Formula	System	Functional	Remark	Result
an interstitial N2 molecule in amorphous Ga-Zn oxide (Ga:Zn = 1:2)	Fermi level at the conduction band minimum, against N2 gas	DFT (r2SCAN)	a learned potential made the glass; not checked against measurements; without dispersion	standard deviation σ of ΔE_f(q = 0) over sites adjoining voids 0.25 eV
interstitial molecular O2 in amorphous indium gallium oxide (In:Ga = 1:5)	ε_F at the CBM, chemical potential taken from O2 gas	DD-PBE0	a learned potential made the glass; not checked against measurements, and a related check on crystals missed; without dispersion	standard deviation σ of ΔE_f(q = 0) over sites adjoining voids 0.29 eV; standard deviation σ of ΔE_f(q = -1) over sites adjoining voids 0.32 eV; standard deviation σ of ΔE_f(q = -2) over sites adjoining voids 0.33 eV